Compound; System; Theory; Remark; Result
Ir(111) with a quarter monolayer of O adsorbed at fcc hollows in a (2×2) pattern; "F atom (in a molecule with no bond to the surface; bonded to Cl; F-Cl 1.69 Å) of intact adsorbed ClF3, θ = 0.98 nm⁻²"; r2SCAN ΔSCF on r2SCAN+rVV10 geometries; "its lab check passed, but had no case like this; partly dissociated, with a bond stretched by over 18%; at best metastable, as a reacted form is lower; a charge-transfer final state, so the main line may lie higher"; core-level F 1s binding energy (from the Fermi level, calibrated to one measured line) 683.07 eV
clean amorphous InGaZnO4; F atom (bonded to Xe, and to Ga of the surface) of intact adsorbed XeF2, θ = 0.86 nm⁻²; PBEsol ΔSCF on r2SCAN+rVV10 geometries; "its lab check passed, but had no case like this; one small patch, and a learned potential made the glass; at best metastable, as a reacted form is lower; less sure, as electrons probably drifted into a level that the hole pulls down"; core-level F 1s binding energy (from the vacuum level of the adsorbate-free surface, calibrated to one measured line) 691.06 eV
nitrided SiO2 on Si(001); "added F atom (bonded to 1 Si at 1.66 Å; 0.9 Å into the Si from the interface) at a regular Si-Si bond with added F (charge +1; 1.2 Å into the Si from the interface) in a stack"; r2SCAN ΔSCF on HSE06 geometries; "atoms' shifts narrowly missed their lab check; one small model of the interface"; core-level F 1s binding energy (from the valence band maximum of Si, calibrated to one measured line) 686.58 eV
bare α-Al2O3(0001); "F atom (bonded to C, and to Al of the surface; one of 2 alike) of intact adsorbed hexafluoroacetylacetone (enol), coverage 0.73 per nm²"; HSE06 ΔSCF on r2SCAN+rVV10 geometries; "its lab check passed, but had no case like this; at best metastable, as a reacted form is lower; a bond of the surface opens"; core-level F 1s binding energy (from the vacuum level of the adsorbate-free surface, calibrated to one measured line) 693.76 eV